DFT results

Zr at the Hf position next to Nb at the Hf position in monoclinic HfO2 (space group P2_1/c, monoclinic) (charge 0, spin 1/2, about C1 symmetry, nucleus: Hf with 7 O at 2.05 to 2.24 Å, 3.39 Å from the atom with the most spin) was studied in PBEsol on HSE06 geometries, where its site spin magnetisation (Voronoi-cell integration) equals 0.011 electrons.